DFT results

[HSE06] BaCuGa in P4/nmm (remark: doubtful: it includes the strain energy of another functional's geometry): ΔHf = -0.2 eV per atom
[PBEsol] Zn3ZrTi2N6 in P31m, no. 157: hole effective mass mh* harmonically averaged over directions = 0.444 mₑ, G_Hill = 60.07 GPa, Hill Young's modulus EH = 163.6 GPa, frequency of the highest optical mode at Γ in the computed cell = 687.0 cm-1, excess enthalpy over a mechanical mixture of P3m1 ZnZrN2 and P3m1 ZnTiN2 = 10.04 meV per atom, ν (Hill average) = 0.361
[MS-B86bl] Fr2AgAsCl6 in Fm-3m, no. 225, -1.2% (001) biaxial strain: theoretical minimum vertical band gap = 2.460 eV
[LDA] CdSb2 in P43212, no. 96: V/N = 34 A^3/atom